DFT results

the gas-phase protolysis GaF2I + HI → GaFI2 + HF by transition-state theory with Eckart tunneling on PW6B95-D3(BJ)//ωB97X-D3(BJ) (remark: the same calculation in ωB97M-V missed its lab check on rates; overstated, as the saddle lies below the reactants) -> log10 of the rate constant in cm³ molecule⁻¹ s⁻¹ (100 °C, high-pressure limit) -11.2, log10 of the rate constant in cm³ molecule⁻¹ s⁻¹ (200 °C, high-pressure limit) -11.6, log10 of the rate constant in cm³ molecule⁻¹ s⁻¹ (300 °C, high-pressure limit) -11.8, log10 of the rate constant in cm³ molecule⁻¹ s⁻¹ (400 °C, high-pressure limit) -12.0